wurtzite AlN co-doped with Li (8.33% of cation sites) and Ta (8.33% of cation sites), cell and ions relaxed to zero stress, one Al40Li4Ta4N48 SQS cell, single ferroelectric domain by PBEsol (remark: the same calculation in r2SCAN+rVV10 missed its lab check) -> piezoelectric constant d33 16.8 pm/V, piezoelectric constant d31 -5.6 pm/V, piezoelectric constant d15 -2.8 pm/V, piezoelectric constant d33,f of a clamped film (along c) 11.11 pm/V
Nb_Mo defect in a free-standing 2H-MoTe2 monolayer by rev-vdW-DF2 (remark: depends on the cell's size; such values missed their lab check) -> transition level above valence band (+1/0) -0.21 eV, transition level below conduction band (+1/0) 1.32 eV, transition level relative to the vacuum level (+1/0) -5.29 eV
Nb at the (10-11)[1-210] symmetric tilt grain boundary of hcp Ru, A = 0.66 nm² per solute by PBEsol (remark: only its sign in r2SCAN was checked against measurements) -> Rice-Wang change in the work of separation per solute atom (negative if embrittling) (solute left where the cleavage finds it) 0.15 eV
gaseous HfCl(NH2), name: amidochlorohafnium by r2SCAN-D4//ωB97X-D3(BJ) (remark: not checked against measurements; the spin-orbit correction may lower a closed shell slightly too much) -> vertical ionization energy 7.24 eV, adiabatic ionization energy 6.69 eV, vertical electron affinity 0.64 eV, adiabatic electron affinity 0.70 eV
beta-Si3N4 in P63/m, S on N's site, 2c (on the threefold axis) N site, charge +1, no free-carrier scattering, 1e20 defects/cm³ by PBEsol (partly with r2SCAN force constants) + T-matrix and Boltzmann transport (remark: the same calculation in r2SCAN missed its lab check on dopants that give free carriers; the defect's scattering is probably a little low; this method makes the pure crystal's conductivity far too high) -> mean phonon-defect scattering rate from the force-constant change alone (2 THz) 0.18 ns⁻¹, mean phonon-defect scattering rate from the force-constant change alone (3 THz) 1.7 ns⁻¹, mean phonon-defect scattering rate from the force-constant change alone (4 THz) 3.3 ns⁻¹, mean phonon-defect scattering rate from the force-constant change alone (6 THz) 97 ns⁻¹, mean phonon-defect scattering rate from the force-constant change alone (8 THz) 83 ns⁻¹, mean phonon-defect scattering rate from the force-constant change alone (12 THz) 77 ns⁻¹
InGaZnO4 in a low-density amorphous state at 5.24 g/cm³, Zn atom (neighbours O at 1.91, 1.93 and 2.08 Å; H at 1.61 Å; nearest metal Zn at 2.83 Å; 1.61 Å from the defect) at interstitial H (charge -1; as H on metal; nearest metals Zn at 1.6 Å, Zn at 1.7 Å, Ga at 3.0 Å, In at 3.1 Å and Zn at 3.1 Å) by r2SCAN ΔSCF (remark: not checked against measurements; a learned potential made the glass; usually not the lowest form at this charge; includes a lasting rearrangement of the glass; without the cell's charged background, about 0.2 eV higher per unit of positive charge) -> core-level Zn 2p binding-energy shift (relative to its element's mean in the defect-free film) -0.39 eV
cluster of 2 Pt atoms on pristine, unpassivated wurtzite ZnO(10-10), putative global minimum, unreacted with the surface by PBEsol (remark: the same calculation in r2SCAN+rVV10 missed its lab check) -> binding energy per atom against isolated adatoms (positive if bound) 0.61 eV, energy to detach one atom as an isolated adatom 1.22 eV, energy per atom relative to the bulk metal 2.65 eV
a-SiC:H (42 at.% H, Si40C44H60), reaction Si-H + H2 → Si-H + H2 of one molecule with one Si-H bond, one bond (1.48 Å) selected as representative, nearest neighbors of the attacked Si: H 1.48 Å, C 1.85 Å, C 1.87 Å, C 1.89 Å, leaving H bonded to 1 Si by r2SCAN on r2SCAN+rVV10 geometries (remark: not checked against measurements; the glass is a bond-switching model) -> energy of the molecule beside the bond before it reacts (relative to the free gas and the empty glass) 0.01 eV
wurtzite GaN in P63mc, Ge on Ga's site next to a vacancy of Ga, charge +1, spin 3/2, about C1 symmetry, nucleus: Ge with 4 N at 1.81 to 1.90 Å, part of the defect, 5.13 Å from the atom with the most spin by HSE06 (remark: the ground state is unsure; the isotropic part lacks core polarization) -> isotropic ⁷³Ge hyperfine coupling a 0.83 MHz, axial ⁷³Ge hyperfine coupling b (A∥ = a + 2b) -0.01 MHz
H/Si(001)-(2×1), H-covered everywhere but the reaction site, reaction SiH3CH3(g) → SiH2CH3* + H* (dissociative adsorption) at neighbouring atoms of two dimers in one row (bare Si and bare Si), slab model with a 2.36 nm² lateral cell by r2SCAN+rVV10 -> Si-Si distance at the transition state (a bond that the reaction forms) 3.30 Å, H-Si distance at the transition state (a bond that the reaction forms) 1.77 Å, Si-H distance at the transition state (a bond that the reaction breaks) 1.63 Å, lower bound on the transition state's imaginary frequency 52 cm-1
gas-phase dissociation GaH(OMe)2⁺ (rearranged) → Ga(OMe)2 + H⁺ by ωB97M-V//ωB97X-D3(BJ) (remark: not checked against measurements) -> dissociation energy at 0 K 8.03 eV
Si-Si bond cleavage in Si(SiH3)(OH)F-SiH3 (a cluster model of silicon) by HF2⁻ in aqueous solution, with 3 extra explicit water molecules and 1 M etchant, via an associative route other than the lowest route identified by DLPNO-CCSD(T)/CBS//B3LYP-D4 plus ωB97M-V/SMD solvation (remark: this method missed its lab check) -> Gibbs energy barrier at 25 °C (largest rise from the reactants or any minimum reached first) 58.9 kJ/mol